{"compound": "transition state for the gas-phase ligand-exchange reaction SiH2F2 + BH3 → SiH3F + BH2F", "system": "singlet PES", "method": "ωB97X-D3(BJ)", "forming B–F bond length [Å]": 1.58, "Mayer bond order between the bond-forming B and F atoms": 0.55}